DFT results

silver, (001) film, about 10 Å thick, with Au for the outermost Ag / WC / E_vac − EF 5.07 eV
C40 chromium disilicide(0001) slab, 12.7 Å film / DFT (PBE) (remark: doubtful) / E_vac − EF 4.22 eV [experimental value: CrSi2 (C40, P6222): work function = 3.9 eV]
rhombohedral CoAl3(11-20) slab in R-3m, #166, 7.0 Å film / DFT-LDA / E_vac − EF 4.09 eV
WMoTe4, phosphorus on the tellurium site (site 2 of 4) in a sheet, 12.5% P / DFT (PBEsol) (remark: doubtful) / E_vac − EF 4.70 eV